Calculated properties

[PBE+U] V4CaO7 (C2/c, #15): maximum atom-resolved spin moment = 1.950 μ_B
[PBE] YCo4Ga8 (I4/mmm): maximum atom-resolved spin moment = 0.000 μ_B